[DFT-r2SCAN] c-indium oxide, substitutional P impurity at the In site, In site (6 × O, 2.13–2.23 Å), q = +2 (remark: such values missed their lab check, which had only other elements): initial-state In 3d core-level shift (CLS) in binding energy vs. pristine bulk, mean over 2 atoms 3.4 Å from the defect centre = 0.54 eV, initial-state In 3d core-level shift (CLS) in binding energy vs. pristine bulk, mean over 2 atoms 3.5 Å from the defect centre = 0.83 eV, initial-state In 3d core-level shift (CLS) in binding energy vs. pristine bulk, mean over 2 atoms 3.6 Å from the defect centre = 0.72 eV, mean In 3d BE shift vs. defect-free bulk in the initial-state approximation (2 atoms 3.7 Å from the defect centre, lower-valued of 2 groups at this distance) = 0.68 eV, In 3d BE(defective) − BE(pristine), initial state only, single atom, higher-valued of 2 kinds of site at 3.7 Å from the defect centre = 0.80 eV, initial-state In 3d core-level shift (CLS) in binding energy vs. pristine bulk, mean over 2 atoms 3.8 Å from the defect centre = 1.00 eV